Experiment gives unstrained PbTiO3 (perovskite, P4mm) a static permittivity of 200 (approximate value). Calculations on tetragonal PbTiO₃ in P4mm, no. 99 (+0.75% strain applied along the [110] axis) with DFT (PBE) yield a static εr of 34.